First-principles data

Fr4Ca3Cl10 (I4/mmm) by DFT-HSE06 → calculated smallest direct band-gap energy Eg,dir 6.45 eV, bandgap calculated with spin–orbit coupling (SOC) 6.32 eV, calculated spin-orbit-corrected direct band-gap energy 6.34 eV
BaPuO2(TeO3)2 (C2/m) by DFT-HSE06 → calculated smallest direct band-gap energy Eg,dir 2.87 eV